{"formula": "Hf2ZnAl", "sg": "Amm2", "xc": "DFT-r2SCAN", "Hf 5d electron count per atom (filled states)": 3.2, "band center ε_5d − EF of occupied Hf states [eV]": -1.66, "Zn 3d electron count per atom (filled states)": 9.9, "band center ε_3d − EF of occupied Zn states [eV]": -7.33, "Al 3p electron count per atom (filled states)": 2.6, "band center ε_3p − EF of occupied Al states [eV]": -2.70}
{"formula": "monoclinic Co2Ni6Ir", "sg": "C2/m", "xc": "DFT-r2SCAN", "Co 3d electron count per atom (filled states)": 7.7, "band center ε_3d − EF of occupied Co states [eV]": -2.92, "Ni 3d electron count per atom (filled states)": 8.8, "band center ε_3d − EF of occupied Ni states [eV]": -2.41, "Ir 5d electron count per atom (filled states)": 8.1, "band center ε_5d − EF of occupied Ir states [eV]": -3.73}
{"formula": "YAgF4", "sg": "Pnma", "xc": "DFT-r2SCAN", "Ag 4d electron count per atom (filled states)": 10, "band center ε_4d − E_VBM of occupied Ag states [eV]": -0.65, "Y 4d electron count per atom (filled states)": 0.9, "band center ε_4d − E_VBM of occupied Y states [eV]": -4.89, "F 2p electron count per atom (filled states)": 5.6, "band center ε_2p − E_VBM of occupied F states [eV]": -4.00}
{"formula": "orthorhombic Ba3AsP", "sg": "Cmmm", "xc": "r²SCAN+rVV10", "Ba 5p electron count per atom (filled states)": 6.0, "band center ε_5p − E_VBM of occupied Ba states [eV]": -13.68, "As 4s electron count per atom (filled states)": 1.8, "band center ε_4s − E_VBM of occupied As states [eV]": -9.21, "As 4p electron count per atom (filled states)": 4.9, "band center ε_4p − E_VBM of occupied As states [eV]": -1.24}
{"formula": "Rh4Zn3Ge", "sg": "P4/mmm", "xc": "DFT-r2SCAN", "Ge 4p electron count per atom (filled states)": 2.9, "band center ε_4p − EF of occupied Ge states [eV]": -4.64}
{"formula": "tetragonal LaCuAsO", "sg": "P4/nmm", "xc": "DFT-r2SCAN", "As 4s electron count per atom (filled states)": 1.7, "band center ε_4s − EF of occupied As states [eV]": -11.03, "As 4p electron count per atom (filled states)": 4.0, "band center ε_4p − EF of occupied As states [eV]": -2.88, "O 2p electron count per atom (filled states)": 4.7, "band center ε_2p − EF of occupied O states [eV]": -3.59}
{"formula": "cubic RaSrMnAmO6", "sg": "F-43m", "xc": "r²SCAN+U", "Mn 3d electron count per atom (filled states)": 4.8, "band center ε_3d − E_VBM of occupied Mn states [eV]": -4.64, "Am 6d electron count per atom (filled states)": 1.6, "band center ε_6d − E_VBM of occupied Am states [eV]": -3.86, "Am 5f electron count per atom (filled states)": 5.9, "band center ε_5f − E_VBM of occupied Am states [eV]": -1.63}
{"formula": "orthorhombic YPdSi", "sg": "Pmmn", "xc": "DFT-r2SCAN", "Y 4d electron count per atom (filled states)": 2.1, "band center ε_4d − EF of occupied Y states [eV]": -2.75, "Pd 4d electron count per atom (filled states)": 9.2, "band center ε_4d − EF of occupied Pd states [eV]": -3.76, "Si 3p electron count per atom (filled states)": 3.1, "band center ε_3p − EF of occupied Si states [eV]": -2.98}